crystal; space group; system; method; remark; result
TaLiF6; R-3, No. 148; Pb_Li, 1 in every 4 substituted; HSE06; -; "theoretical largest energy gap near the Fermi level 5.656 eV; theoretical E_LUMO − E_HOMO 0.000 eV; net spin magnetic moment per cell 1 μB; max. atomic spin moment m_s 0.271 μB"
MnCoPd6; P4/mmm; neutral Pd vacancy (next to 4 Co and 8 Pd), 32-atom cell; r2SCAN; -; "average nearest-neighbor outward relaxation at the defect site -0.048 Å; maximum host-atom displacement Δr_max 0.088 Å"
Cu4Pd4Mn; I4/mmm, No. 139; (100) slab, film thickness 7.9 Å; r2SCAN; -; magnetization M 0.50 Bohr magnetons per atom
ZnPdMgSr; R3m, No. 160; Ca_Sr, 1 in every 13 substituted; LDA; doubtful: it includes the strain energy of another functional's geometry; substitution energy 0.03 eV
Zn10Cu2La; P-1, No. 2; -; HSE06; -; density of states within about 0.4 eV of the Fermi energy 0.278 states/eV per atom
AuK5P2; R-3m, No. 166; -; HSE06; -; theoretical bandgap 1.85 eV
Ta4Co2PdSe12; C2/m, No. 12; ultrathin sheet, 2-layer; r2SCAN+D3(BJ); -; workfunction 5.36 eV
AlYGe2O7; C2, No. 5; Ge_i (q = 0), supercell size: 33 atoms; GW (G0W0@r2SCAN); -; "theoretical largest energy gap near the Fermi level 4.176 eV; theoretical E_LUMO − E_HOMO 4.176 eV"
Ga2RuSc4Mg; R-3m, No. 166; Vac_Sc (q = 0) (14-fold site), 32-atom cell, μ_i = μ_i(pure element); MS0; doubtful: it includes the strain energy of another functional's geometry; formation enthalpy 2.73 eV
CuPd2Ni2; Cmcm, No. 63; -; r2SCAN; -; volume per atom 12.6 Å3/atom
ordered Al2CS0.5Se0.5; I-4, No. 82; -; r2SCAN; -; "lattice parameter a 5.099 Å; lattice constant c 9.740 Å"
CrLiBr4; P2/m, No. 10; -; rVV10; -; lowest zone-center optical phonon frequency (negative if imaginary) 80.71 cm⁻¹
Ir4Rh5Ni; P4/mmm; -; MACE-MPA-0 (machine-learned potential); without LO-TO splitting; top zone-centre optical mode 227 cm⁻¹
La2Zn4SnGe3; P-4m2; neutral Ge vacancy (5-fold site), 30-atom cell; HSE06; -; density of states within about 0.4 eV of the Fermi energy 0.234 states/eV per atom
CsRbPdS2; Imm2; -; HSE06; -; theoretical minimum vertical band gap 2.724 eV
Cd2MgS2Se; Cm, No. 8; Vac_Cd (q = 0) (site 4 of 4), 36-atom cell, μ_i = μ_i(pure element); LDA; doubtful: it includes the strain energy of another functional's geometry; formation enthalpy 3.78 eV
M-YTaO4; C2/c; Mo substituting for Ta, 12.5% Mo; r2SCAN+D3(BJ)-ATM; -; "net spin magnetic moment per cell 1 μB; max. atomic spin moment m_s 0.546 μB"
4H-AgI; -; ultrathin sheet, 4-layer; HISS; -; conduction band minimum below the vacuum level 3.57 eV
Cs2PoBr6; Fm-3m, No. 225; Vac_Po (q = 0), supercell size: 36 atoms; r2SCAN; -; "average nearest-neighbor outward relaxation at the defect site -0.171 Å; maximum host-atom displacement Δr_max 0.171 Å"
Zr2Pd9Cu; P4/mmm; Hf substituting for Zr, 1 in 4; vdW-DF2; -; density of states within about 0.4 eV of the Fermi energy 0.607 states/eV per atom
CuAgRhY3Mg3; P3, No. 143; Vac_Mg (q = 0), 27-atom cell, μ_i = μ_i(pure element); r2SCAN; -; formation enthalpy 1.48 eV
BiBaLiI6; P312, No. 149; -; PBEsol; -; "single-crystal elastic constant C44 8.19 GPa; frequency of the highest optical mode at Γ in the computed cell 220.1 cm⁻¹; Poisson's ratio ν_H in the Hill approximation 0.354; longitudinal wave speed c_L in a polycrystal 2.284 km/s; shear sound speed (polycrystalline) 1.087 km/s; elastic Debye temperature θ_D 104.8 K"
AlZnNi4Hf2; P-3m1, No. 164; (11-20) slab, film thickness 10.1 Å; HSE03; -; theoretical bandgap 0.00 eV
RhAgTe4; P2/m; Sb substituting for Ag, 1 in 4; LDA; doubtful: it includes the strain energy of another functional's geometry; substitution energy -0.42 eV
CaSrNCl; R3m, No. 160; (11-20) slab, film thickness 11.2 Å; LDA; doubtful: it includes the strain energy of another functional's geometry; surface energy σ 0.96 J/m²
Sn2SSe3; Cm; sheet, 2 layers; GW (G0W0@PBE); -; theoretical minimum vertical band gap 1.861 eV
Y2PtN2; I4/mmm; -; HSE06; -; density of states within about 0.4 eV of the Fermi energy 0.045 states/eV per atom
ordered In0.25Al0.75P; Cm, No. 8; Ga_Al (site 3 of 3), 1 in every 18 substituted; HSE06; -; "theoretical largest energy gap near the Fermi level 2.374 eV; theoretical E_LUMO − E_HOMO 2.374 eV"
MoNbN; P4/nmm, No. 129; (100) slab, film thickness 6.1 Å; HSE06; doubtful: it includes the strain energy of another functional's geometry; surface energy σ 3.29 J/m²
Al2InIr3; P4/mmm, No. 123; (110) slab, film thickness 8.4 Å; r2SCAN+rVV10; -; density of states within about 0.2 eV of the Fermi energy 0.543 states/eV per atom
AlB5N6; C2, No. 5; (100) slab, film thickness 11.9 Å; PBEsol+D3(BJ); -; valence band maximum below the vacuum level 6.86 eV
SnFeRuZr; F-43m, No. 216; Vac_Sn (q = 0), supercell size: 32 atoms; r2SCAN; doubtful: the moment doesn't fit the electron count, so bands are partly filled on this k-mesh; "net spin magnetic moment per cell 16.48 μB; max. atomic spin moment m_s 2.501 μB"